{"formula": "cubic BaTiO3", "xc": "LDA", "shear modulus (VRH average) [GPa]": 125.0, "aggregate Young's modulus Y (VRH) [GPa]": 309.1, "elastic constant C11 [GPa]": 347.5, "elastic constant C12 [GPa]": 118.9, "elastic constant C44 [GPa]": 132.8, "measured": "Young's modulus = 120 GPa (cubic, ceramic, above Tc), C11 = 214 GPa (cubic), C12 = 140 GPa (cubic), C44 = 119 GPa (cubic); BaTiO3 (P4mm): shear modulus = 37 GPa (298 K)"}